Calculated properties

[r²SCAN] monoclinic sodium tantalum tungsten sulfide NaTaWS4 (P2/m, #10), spin polarization neglected: enthalpy of formation = -1.13 eV atom⁻¹
[PBE] tetragonal cobalt distannide (I4/mcm, #140): net magnetization = 0.00 μB per atom